| compound | system | theory | remark | result |
|---|---|---|---|---|
| single Br atom adsorbed on Si-terminated C54 TiSi<sub>2</sub>(111) at a precoverage of 8.8 Si nm⁻² | A = 1.36 nm² | rev-vdW-DF2 | this method missed its lab check on clean surfaces | binding energy to the surface (negative if bound) -2.75 eV; shift in adsorption energy vs. the clean surface (positive if weaker) 0.11 eV |
| MeOH adsorbed on chlorinated monoclinic HfO2(-111), with 2.3 terminal Cl and 6.9 bridging Cl per nm² | molecular adsorption, coverage 0.76 nm⁻² | r2SCAN+rVV10 | not checked against measurements | ΔE<sub>ads</sub> (negative means binding) -0.53 eV |
| SiH<sub>4</sub> on clean hexagonal La<sub>2</sub>O<sub>3</sub>(0001) | molecular adsorption, coverage 0.83 nm⁻² | RPBE-D3//r2SCAN+rVV10 | not checked against measurements | ΔE<sub>ads</sub> (negative means binding) -0.16 eV |
| atomic O adsorbed on 4H-SiC(000-1), with one H on each top C atom | surface concentration 1.02E14 cm-2 | r2SCAN+rVV10 | not checked against measurements; at best metastable, as a reacted form is lower in r2SCAN+rVV10; a bond of the surface opens | ΔE<sub>ads</sub> (negative means binding) -3.45 eV; adsorption energy with respect to 1/2 O<sub>2</sub>(g) -0.62 eV |
| atomic Cl adsorbed on chlorinated α-Al2O3(0001), with 5.1 terminal Cl and 5.1 bridging OH per nm² | surface concentration 0.73E14 cm-2 | HSE06-D3//r2SCAN+rVV10 | not checked against measurements | ΔE<sub>ads</sub> (negative means binding) -0.72 eV; adsorption energy with respect to 1/2 Cl<sub>2</sub>(g) 0.59 eV |
| W(CO)6 adsorbed on Si(100)-(2×1), with one NH2 and one H on each dimer, and every NH2 on the same side of the row | coverage 0.85 per nm², intact | ωB97M-V//r2SCAN+rVV10 | not checked against measurements | ΔE<sub>ads</sub> (negative means binding) -0.54 eV |
| Rh(111) with adsorbed RhF<sub>3</sub> | - | RPBE//rev-vdW-DF2 | the same calculation in rev-vdW-DF2 missed its lab check; some starts fell apart, so it may be short-lived | binding energy to the surface (negative if bound) -2.51 eV; E<sub>form</sub> (ref. Rh(s), HF(g), H<sub>2</sub>(g)) 1.72 eV |
| ZrI<sub>4</sub> adsorbed on silanol-terminated α-cristobalite SiO<sub>2</sub>(101), 4.9 single (non-geminal) silanols per nm² | molecular adsorption, coverage 0.61 nm⁻² | r2SCAN+rVV10 | this method missed its lab check | ΔE<sub>ads</sub> (negative means binding) -1.04 eV |
| HNMe2 adsorbed on bare AlN(10-10) | molecular adsorption, coverage 1.08 nm⁻² | rev-vdW-DF2//r2SCAN+rVV10 | not checked against measurements | ΔE<sub>ads</sub> (negative means binding) -2.11 eV |
| Ru(acac)3 adsorbed on Al-precovered Ru(0001) (13.2 Al/nm²) | 1.59 nm² cell, acac: acetylacetonate | RPBE//rev-vdW-DF2 | the same calculation in rev-vdW-DF2 missed its lab check on clean surfaces; the search may have missed a lower arrangement of the layer | binding energy to the surface (negative if bound) 0.32 eV |
| hexafluoroacetylacetone (enol) adsorbed on bare β-Ga2O3(010) | coverage 0.73 per nm², intact | r2SCAN+rVV10 | not checked against measurements; the surface is metastable, as it has a lower form; at best metastable, as a reacted form is lower in r2SCAN+rVV10; a bond of the surface opens | ΔE<sub>ads</sub> (negative means binding) -2.53 eV |
| H<sub>2</sub>O + bare wurtzite ZnO(10-10) system | molecular adsorption, coverage 0.75 nm⁻² | r2SCAN+rVV10 | - | ΔE<sub>ads</sub> (negative means binding) -1.28 eV |
| CH<sub>4</sub>/monoclinic ZrO<sub>2</sub>(-111) adsorption system, bare surface | molecular adsorption, coverage 0.75 nm⁻² | HSE06-D3//r2SCAN+rVV10 | - | ΔE<sub>ads</sub> (negative means binding) -0.31 eV |
| SiH(NMe2)3 adsorbed on bare TiN(100) | molecular adsorption, coverage 0.86 nm⁻² | vdW-DF2 | the same calculation in r2SCAN+rVV10 missed its lab check | ΔE<sub>ads</sub> (negative means binding) -0.37 eV |
| Ni(111) with adsorbed Zn(C<sub>2</sub>H<sub>5</sub>)<sub>2</sub> | - | RPBE//rev-vdW-DF2 | the same calculation in rev-vdW-DF2 missed its lab check; some starts fell apart, so it may be short-lived | binding energy to the surface (negative if bound) 0.25 eV; E<sub>form</sub> (ref. Zn(s), CH<sub>4</sub>(g), H<sub>2</sub>(g)) 4.02 eV |
| 3-hexyne adsorbed on β-Si3N4(0001) with 6.0 F and 6.0 NH per nm² | coverage 0.67 per nm², intact | rev-vdW-DF2//r2SCAN+rVV10 | not checked against measurements | ΔE<sub>ads</sub> (negative means binding) -0.44 eV |